Calculated properties

Task: estimate the PBE0-D3(BJ)/SMD//B3LYP-D4 result for aqueous HF/H3O⁺ cleavage of the Ge–Ge bond in GeH(GeH3)2–GeH3, a cluster model for germanium (+3 explicit H2O, [etchant] = 1 mol/L, preassociated, dissociative) (remark: this method missed its lab check; a structure keeps a stray imaginary mode).
Answer: Gibbs energy of the reactant complex relative to the separated reactants (25 °C) 25.6 kJ/mol

Q: What does r2SCAN-D4/SMD//B3LYP-D4 give for the aqueous oxidation of the Si-Si bond of Si(OH)3-SiH2BH3⁻ (a cluster model of boron-doped silicon) by peracetic acid (3 extra explicit H2O, [etchant] = 1 M, multistep oxidation pathway) (remark: this method missed its lab check)?
A: The Gibbs energy of the reactant complex relative to the separated reactants (25 °C) is 9.3 kJ/mol, the Gibbs energy of the first transition state relative to the separated reactants (Si-O forms, 25 °C) is 78.0 kJ/mol, the Gibbs energy of the first intermediate relative to the separated reactants (adduct, 25 °C) is 58.1 kJ/mol, the Gibbs energy of the second intermediate relative to the separated reactants (adduct, 25 °C) is 46.9 kJ/mol, the Gibbs energy of the third transition state relative to the separated reactants (Si-O forms, Si-Si breaks, O-O breaks and 2 H transfers, 25 °C) is 38.9 kJ/mol and the Gibbs energy of the product complex relative to the separated reactants (25 °C) is -531.5 kJ/mol.

Q: What does LC-ωPBE-D3(BJ)/SMD//B3LYP-D4 give for the aqueous cleavage of the Si-O bond of Si(OH)2-O in the ring Si(OH)2O(SiH2O)4 (a cluster model of SiO2) by F⁻ with NH4⁺ (microsolvated by 3 additional H2O, c(preassociated etchant) = 1 mol/L, associative path) (remark: this method missed its lab check)?
A: The Gibbs energy of the reactant complex relative to the separated reactants (25 °C) is 4.6 kJ/mol, the Gibbs energy of the first transition state relative to the separated reactants (Si-F forms, 25 °C) is 38.9 kJ/mol, the Gibbs energy of the intermediate relative to the separated reactants (adduct, 25 °C) is 19.3 kJ/mol, the Gibbs energy of the second transition state relative to the separated reactants (Si-O breaks, 25 °C) is 62.5 kJ/mol and the Gibbs energy of the product complex relative to the separated reactants (25 °C) is 31.9 kJ/mol.

Q: What does r2SCAN-D4/SMD//B3LYP-D4 give for water attack on cluster-modeled SiGe (GeH2(SiH3)-SiH3) with Ge-Si bond rupture in aqueous solution (in neat water with 6 additional explicit waters, direct route without adduct formation) (remark: this method missed its lab check)?
A: The Gibbs energy of the reactant complex relative to the separated reactants (25 °C) is 20.7 kJ/mol, the Gibbs energy of the intermediate relative to the separated reactants (with the bond broken and a new group on the center, 25 °C) is 175.0 kJ/mol and the Gibbs energy of the product complex relative to the separated reactants (25 °C) is 32.7 kJ/mol.

Q: What does PBE0-D3(BJ)/SMD//B3LYP-D4 give for the aqueous-phase reaction of OH⁻ with Si(SiH3)F2-SiH3 (Si cluster model) that breaks the Si-Si bond (plus 2 explicit H2O, etchant conc. 1 M, proceeding associatively) (remark: this method missed its lab check)?
A: The Gibbs energy of the reactant complex relative to the separated reactants (25 °C) is 38.0 kJ/mol, the Gibbs energy of the first intermediate relative to the separated reactants (adduct, 25 °C) is -59.9 kJ/mol, the Gibbs energy of the second transition state relative to the separated reactants (Si-Si breaks, 25 °C) is -20.2 kJ/mol, the Gibbs energy of the second intermediate relative to the separated reactants (with the bond broken and a new group on the center, 25 °C) is -31.3 kJ/mol, the Gibbs energy of the third transition state relative to the separated reactants (H transfer, 25 °C) is -30.0 kJ/mol and the Gibbs energy of the product complex relative to the separated reactants (25 °C) is -152.6 kJ/mol.

Task: estimate the ωB97M-V/SMD//B3LYP-D4 result for water attack on cluster-modeled SiBN (SiF3-NHBH2) with Si-N bond rupture in aqueous solution (neat H₂O, associative path, 3 added explicit H₂O) (remark: this method missed its lab check).
Answer: Gibbs energy of the reactant complex relative to the separated reactants (25 °C) 22.5 kJ/mol, Gibbs energy of the first intermediate relative to the separated reactants (adduct, 25 °C) 4.8 kJ/mol, Gibbs energy of the second transition state relative to the separated reactants (3 H transfers, 25 °C) 52.0 kJ/mol, Gibbs energy of the second intermediate relative to the separated reactants (adduct, 25 °C) 14.8 kJ/mol and Gibbs energy of the product complex relative to the separated reactants (25 °C) -29.0 kJ/mol

Task: estimate the ωB97M-V/SMD//B3LYP-D4 result for the aqueous reaction of OH⁻ and N(CH3)4⁺ with Si(NH2)2F-N(SiH3)2 (a model cluster for Si3N4) that breaks the Si–N bond (microsolvated by 3 additional H2O, c(preassociated etchant) = 1 mol/L, associative path) (remark: this method missed its lab check).
Answer: Gibbs energy of the reactant complex relative to the separated reactants (25 °C) 31.8 kJ/mol, Gibbs energy of the first transition state relative to the separated reactants (Si-O forms and H transfer, 25 °C) 41.0 kJ/mol, Gibbs energy of the intermediate relative to the separated reactants (adduct, 25 °C) -15.0 kJ/mol, Gibbs energy of the second transition state relative to the separated reactants (Si-N breaks and H transfer, 25 °C) 39.1 kJ/mol and Gibbs energy of the product complex relative to the separated reactants (25 °C) -32.8 kJ/mol

Q: What does PBE0-D3(BJ)/SMD//B3LYP-D4 give for the aqueous cleavage of the Si-H bond of SiH-H on an edge of a ten-atom cage cut from silicon and capped with H, as on a (100) face (a cluster model of silicon) by water (helped by H3PO4) (1 M etchant, +3 explicit H2O, direct reaction, no adduct formed) (remark: this method missed its lab check)?
A: The Gibbs energy of the reactant complex relative to the separated reactants (25 °C) is 22.3 kJ/mol, the Gibbs energy of the transition state relative to the separated reactants (Si-O forms, Si-H breaks and 4 H transfers, 25 °C) is 131.6 kJ/mol and the Gibbs energy of the product complex relative to the separated reactants (25 °C) is -13.0 kJ/mol.

Task: estimate the ωB97M-V/SMD//B3LYP-D4 result for hydrolytic cleavage of the indium–nitrogen bond of the InN model compound In(OH)2(H2O)-NH2 by H3O⁺ in aqueous acid (explicit solvation by 3 extra waters, 1 molar etchant, hydrolytic mechanism) (remark: this method missed its lab check; includes the metal's uptake of water; the metal may hold too few waters).
Answer: Gibbs energy of the reactant complex relative to the separated reactants (25 °C) -48.2 kJ/mol

Q: What does LC-ωPBE-D3(BJ)/SMD//B3LYP-D4 give for the aqueous oxidation of the Si-As bond of SiH2(OH)-AsH2 (a cluster model of arsenic-doped silicon) by H2SO5 (extra explicit H2O: 3, etchant: 1 M and preassociated, oxidation: multistep) (remark: this method missed its lab check)?
A: The Gibbs energy of the reactant complex relative to the separated reactants (25 °C) is 14.1 kJ/mol, the Gibbs energy of the first transition state relative to the separated reactants (As-O forms and O-O breaks, 25 °C) is 99.9 kJ/mol, the Gibbs energy of the intermediate relative to the separated reactants (with the bond whole after the oxidant has split, 25 °C) is -286.5 kJ/mol, the Gibbs energy of the second transition state relative to the separated reactants (Si-O forms and Si-As breaks, 25 °C) is -272.8 kJ/mol and the Gibbs energy of the product complex relative to the separated reactants (25 °C) is -382.1 kJ/mol.

Q: What does r2SCAN-D4/SMD//B3LYP-D4 give for the aqueous cleavage of the Ge-Si bond of GeH2-Si on an edge of a ten-atom cage cut from silicon and capped with H, as on a (100) face, with Si elsewhere (a cluster model of SiGe) by water (in neat water with 3 additional explicit waters, direct route without adduct formation) (remark: this method missed its lab check)?
A: The Gibbs energy of the reactant complex relative to the separated reactants (25 °C) is 17.4 kJ/mol, the Gibbs energy of the intermediate relative to the separated reactants (with the bond broken and a new group on the center, 25 °C) is 154.7 kJ/mol and the Gibbs energy of the product complex relative to the separated reactants (25 °C) is 50.2 kJ/mol.

Q: What does ωB97M-V/SMD//B3LYP-D4 give for the cleavage of the Si-N bond in Si(NH2)(OH)2-NH2 (Si3N4 cluster model) by aqueous HF in the presence of HCl (microsolvated by 3 additional H2O, c(preassociated etchant) = 1 mol/L, associative path) (remark: this method missed its lab check)?
A: The Gibbs energy of the reactant complex relative to the separated reactants (25 °C) is -35.8 kJ/mol, the Gibbs energy of the first transition state relative to the separated reactants (Si-F forms and H transfer, 25 °C) is -18.0 kJ/mol, the Gibbs energy of the first intermediate relative to the separated reactants (adduct, 25 °C) is -60.8 kJ/mol, the Gibbs energy of the second transition state relative to the separated reactants (2 H transfers, 25 °C) is -52.3 kJ/mol, the Gibbs energy of the second intermediate relative to the separated reactants (adduct, 25 °C) is -55.3 kJ/mol and the Gibbs energy of the third transition state relative to the separated reactants (3 H transfers, 25 °C) is -49.8 kJ/mol.

Q: What does LC-ωPBE-D3(BJ)/SMD//B3LYP-D4 give for the Si–H bond of SiH(CH3)2–H, a cluster model of hydrogen-rich SiC or SiCO, cleaved by HF2⁻ in water (1 M etchant, +3 explicit H2O, direct reaction, no adduct formed) (remark: this method missed its lab check)?
A: The Gibbs energy of the reactant complex relative to the separated reactants (25 °C) is 30.3 kJ/mol, the Gibbs energy of the transition state relative to the separated reactants (Si-F forms, Si-H breaks and H transfer, 25 °C) is 89.0 kJ/mol and the Gibbs energy of the product complex relative to the separated reactants (25 °C) is -42.1 kJ/mol.

Q: What does PBE0-D3(BJ)/SMD//B3LYP-D4 give for the aqueous cleavage of the Si-Ge bond of SiH2(GeH3)-GeH3 (a cluster model of SiGe) by HF2⁻ (2 further explicit waters, etchant at 1 mol/L, associative path) (remark: this method missed its lab check)?
A: The Gibbs energy of the reactant complex relative to the separated reactants (25 °C) is 29.1 kJ/mol, the Gibbs energy of the first transition state relative to the separated reactants (Si-F forms, 25 °C) is 63.4 kJ/mol, the Gibbs energy of the first intermediate relative to the separated reactants (adduct, 25 °C) is 57.6 kJ/mol, the Gibbs energy of the second intermediate relative to the separated reactants (with the bond broken and a new group on the center, 25 °C) is 89.0 kJ/mol, the Gibbs energy of the third transition state relative to the separated reactants (Si-F forms and 2 H transfers, 25 °C) is 93.2 kJ/mol and the Gibbs energy of the product complex relative to the separated reactants (25 °C) is -29.4 kJ/mol.

Q: What does r2SCAN-D4/SMD//B3LYP-D4 give for the aqueous SiH(SiH3)(OH)-SiH3 + H2O reaction assisted by NH3 (Si–Si cleavage in a cluster model of silicon) (plus 3 explicit H2O, etchant conc. 1 M, proceeding associatively) (remark: this method missed its lab check)?
A: The Gibbs energy of the reactant complex relative to the separated reactants (25 °C) is 5.2 kJ/mol, the Gibbs energy of the first transition state relative to the separated reactants (Si-O forms and H transfer, 25 °C) is 40.4 kJ/mol, the Gibbs energy of the first intermediate relative to the separated reactants (adduct, 25 °C) is 37.8 kJ/mol, the Gibbs energy of the second transition state relative to the separated reactants (Si-Si breaks, 25 °C) is 51.8 kJ/mol, the Gibbs energy of the second intermediate relative to the separated reactants (with the bond broken and a new group on the center, 25 °C) is 29.2 kJ/mol and the Gibbs energy of the third transition state relative to the separated reactants (H transfer, 25 °C) is 24.1 kJ/mol.

Q: What does ωB97M-V/C-PCM//B3LYP-D4 give for the aqueous cleavage of the Mo-O bond of MoO2(OH)-OMoO2OH (a cluster model of MoO3) by acid hydrolysis with H3O⁺ (6 further explicit waters, etchant at 1 mol/L, hydrolysis) (remark: this method missed its lab check; includes the metal's uptake of water; the metal may hold too few waters; forms with a further bridge, which can be much lower, were left out)?
A: The Gibbs energy of the reactant complex relative to the separated reactants (25 °C) is -39.2 kJ/mol, the Gibbs energy of the transition state relative to the separated reactants (Mo-O breaks, 25 °C) is 7.9 kJ/mol and the Gibbs energy of the product complex relative to the separated reactants (25 °C) is -3.0 kJ/mol.

Task: estimate the PBE0-D3(BJ)/SMD//B3LYP-D4 result for the aqueous cleavage of the Si-Si bond of SiF3-SiH2PH2 (a cluster model of phosphorus-doped silicon) by water (neat H₂O, associative path, 3 added explicit H₂O) (remark: this method missed its lab check).
Answer: Gibbs energy of the reactant complex relative to the separated reactants (25 °C) 22.5 kJ/mol, Gibbs energy of the first transition state relative to the separated reactants (Si-O forms and H transfer, 25 °C) 51.8 kJ/mol, Gibbs energy of the intermediate relative to the separated reactants (adduct, 25 °C) 8.4 kJ/mol, Gibbs energy of the second transition state relative to the separated reactants (Si-Si breaks and H transfer, 25 °C) 86.8 kJ/mol and Gibbs energy of the product complex relative to the separated reactants (25 °C) -76.9 kJ/mol

Task: estimate the ωB97M-V/SMD//B3LYP-D4 result for the rupture of the Si–N linkage upon HF2⁻ attack on Si(OH)3–NH2 (a molecular model of silicon nitride) in aqueous media (plus 4 explicit H2O, etchant conc. 1 M, proceeding associatively) (remark: this method missed its lab check).
Answer: Gibbs energy of the reactant complex relative to the separated reactants (25 °C) 4.5 kJ/mol, Gibbs energy of the first transition state relative to the separated reactants (Si-F forms, 25 °C) 23.8 kJ/mol, Gibbs energy of the intermediate relative to the separated reactants (adduct, 25 °C) -33.1 kJ/mol, Gibbs energy of the second transition state relative to the separated reactants (Si-N breaks, 25 °C) -17.5 kJ/mol and Gibbs energy of the product complex relative to the separated reactants (25 °C) -33.5 kJ/mol

Q: What does LC-ωPBE-D3(BJ)/SMD//B3LYP-D4 give for the aqueous cleavage of the Si-O bond of SiF3-OSi(OH)3 (a cluster model of SiO2) by OH⁻ (1 further explicit water, etchant at 1 mol/L, associative path) (remark: this method missed its lab check; with so few waters the separated reactants lie too high, so the etchant seems too reactive)?
A: The Gibbs energy of the reactant complex relative to the separated reactants (25 °C) is -37.9 kJ/mol, the Gibbs energy of the first transition state relative to the separated reactants (Si-O forms and H transfer, 25 °C) is -31.4 kJ/mol, the Gibbs energy of the first intermediate relative to the separated reactants (adduct, 25 °C) is -112.6 kJ/mol, the Gibbs energy of the second transition state relative to the separated reactants (Si-O forms, 25 °C) is -80.9 kJ/mol, the Gibbs energy of the second intermediate relative to the separated reactants (adduct, 25 °C) is -79.8 kJ/mol and the Gibbs energy of the third transition state relative to the separated reactants (Si-O breaks and H transfer, 25 °C) is -25.8 kJ/mol.

Q: What does LC-ωPBE-D3(BJ)/SMD//B3LYP-D4 give for the reaction of the F⁻ anion with SnF3–OSn(OH)3 (model compound for SnO2) that cleaves the Sn–O linkage in water (3 additional explicit water molecules, 1 M etchant, pathway in which the metal first binds the incoming group) (remark: this method missed its lab check; includes the metal's uptake of water; the metal may hold too few waters; forms with a further bridge, which can be much lower, were left out)?
A: The Gibbs energy of the reactant complex relative to the separated reactants (25 °C) is -152.0 kJ/mol, the Gibbs energy of the first transition state relative to the separated reactants (Sn-F forms and H transfer, 25 °C) is -110.3 kJ/mol, the Gibbs energy of the intermediate relative to the separated reactants (with the bond whole and a new group other than water on the metal, 25 °C) is -194.2 kJ/mol and the Gibbs energy of the product complex relative to the separated reactants (25 °C) is -158.2 kJ/mol.

Task: estimate the LC-ωPBE-D3(BJ)/SMD//B3LYP-D4 result for Si-O bond cleavage in the Si(OH)3-OC(O)CH3 cluster model of deposited SiO2 by the OH⁻ anion in aqueous solution (plus 3 explicit H2O, etchant conc. 1 M, proceeding associatively) (remark: this method missed its lab check).
Answer: Gibbs energy of the reactant complex relative to the separated reactants (25 °C) -15.0 kJ/mol, Gibbs energy of the first transition state relative to the separated reactants (Si-O forms and 2 H transfers, 25 °C) 36.2 kJ/mol, Gibbs energy of the intermediate relative to the separated reactants (adduct, 25 °C) -24.1 kJ/mol, Gibbs energy of the second transition state relative to the separated reactants (Si-O breaks, 25 °C) -18.0 kJ/mol and Gibbs energy of the product complex relative to the separated reactants (25 °C) -63.1 kJ/mol

Q: What does ωB97M-V/SMD//B3LYP-D4 give for OH⁻ attack on Si(SiH3)3–Cl (molecular model of silicon after a halogen etch) in water with rupture of the Si–Cl bond (1 M etchant, +6 explicit H2O, direct reaction, no adduct formed) (remark: this method missed its lab check)?
A: The Gibbs energy of the reactant complex relative to the separated reactants (25 °C) is 23.7 kJ/mol and the Gibbs energy of the product complex relative to the separated reactants (25 °C) is -76.8 kJ/mol.

Q: What does LC-ωPBE-D3(BJ)/SMD//B3LYP-D4 give for the aqueous cleavage of the Si-N bond of Si(OH)3-N(CH3)SiH3 (a cluster model of SiCN) by HF2⁻ (3 further explicit waters, etchant at 1 mol/L, associative path) (remark: this method missed its lab check)?
A: The Gibbs energy of the reactant complex relative to the separated reactants (25 °C) is 11.7 kJ/mol, the Gibbs energy of the first transition state relative to the separated reactants (Si-F forms, 25 °C) is 56.5 kJ/mol, the Gibbs energy of the intermediate relative to the separated reactants (adduct, 25 °C) is -5.7 kJ/mol, the Gibbs energy of the second transition state relative to the separated reactants (Si-N breaks, 25 °C) is -1.6 kJ/mol and the Gibbs energy of the product complex relative to the separated reactants (25 °C) is -28.8 kJ/mol.

Q: What does ωB97M-V/C-PCM//B3LYP-D4 give for the aqueous cleavage of the Si-N bond of Si(NHSiH3)2(NH2)-NHSiH3 (a cluster model of silicon nitride) by HF2⁻ with NH4⁺ (3 further explicit waters, etchant at 1 mol/L, its parts already together, associative path) (remark: this method missed its lab check)?
A: The Gibbs energy of the reactant complex relative to the separated reactants (25 °C) is 15.4 kJ/mol, the Gibbs energy of the first transition state relative to the separated reactants (Si-F forms, 25 °C) is 45.3 kJ/mol, the Gibbs energy of the first intermediate relative to the separated reactants (adduct, 25 °C) is -28.0 kJ/mol, the Gibbs energy of the second transition state relative to the separated reactants (H transfer, 25 °C) is 12.1 kJ/mol, the Gibbs energy of the second intermediate relative to the separated reactants (adduct, 25 °C) is 10.3 kJ/mol and the Gibbs energy of the third transition state relative to the separated reactants (H transfer, 25 °C) is 17.4 kJ/mol.